Simulation summary

Within PBEsol on HSE06 geometries, Hf on Si's site next to a vacancy of N in β-Si3N4 in P63/m (charge -2, spin 1/2, on the N site with 3 Si at a mean 1.74 Å, about Cs symmetry, nucleus: Si with 4 N at 1.71 to 1.75 Å, 5.2 Å from the atom with the most spin, mean of 2 alike) (remark: the isotropic part lacks core polarization) is found to have an isotropic ²⁹Si hyperfine coupling a of -6.11 MHz and an axial ²⁹Si hyperfine coupling b (A∥ = a + 2b) of -0.45 MHz.
Within DD-PBE0 on HSE06 geometries, a pair made of a substitutional Ag impurity and H in an interstitial position in Si (charge 0, spin 1, about C3v symmetry, nucleus: Si with 4 Si at 2.34 to 2.36 Å, 5.81 Å from the atom with the most spin, mean of 3 alike) (remark: not fully relaxed; the isotropic part lacks core polarization) is found to have an isotropic ²⁹Si hyperfine coupling a of -3.76 MHz and an axial ²⁹Si hyperfine coupling b (A∥ = a + 2b) of -0.68 MHz.
A pair made of a Ti dopant on a Si site and O in an interstitial position in 4H-SiC (4H polytype, charge -1, spin 1/2, on the quasi-cubic site of Si, about Cs symmetry, nucleus: Si with 4 C at 1.84 to 1.92 Å, 2.96 Å from the atom with the most spin) was studied in hybrid DFT (HSE06) (remark: this charge is never the stable one; sensitive to the k-mesh; rough, as it's sensitive to the k-mesh; the isotropic part lacks core polarization), where its isotropic ²⁹Si hyperfine coupling a equals 1.85 MHz and its axial ²⁹Si hyperfine coupling b (A∥ = a + 2b) equals -2.34 MHz.
A pair made of an Al dopant on a Si site and a N dopant on an O site in tetragonal HfSiO4 in I41/amd (charge +1, spin 1/2, about C1 symmetry, nucleus: Si with 4 O at 1.60 to 1.75 Å, 2.55 Å from the atom with the most spin) was studied in PBEsol on HSE06 geometries (remark: this charge is never the stable one; the isotropic part lacks core polarization), where its isotropic ²⁹Si hyperfine coupling a equals -25.5 MHz and its axial ²⁹Si hyperfine coupling b (A∥ = a + 2b) equals -3.30 MHz.
Within DD-PBE0 on HSE06 geometries, a Pd dopant on a Si site in zinc-blende Si0.5Ge0.5 (an ordered alloy, charge -1, spin 1/2, about C1 symmetry, nucleus: Si with 4 Ge at 2.39 to 2.41 Å, 3.91 Å from the atom with the most spin) (remark: not the lowest state that a search found; the ground state is unsure; sensitive to the k-mesh; rough, as it's sensitive to the k-mesh; the isotropic part lacks core polarization) is found to have an isotropic ²⁹Si hyperfine coupling a of -24.4 MHz and an axial ²⁹Si hyperfine coupling b (A∥ = a + 2b) of -3.01 MHz.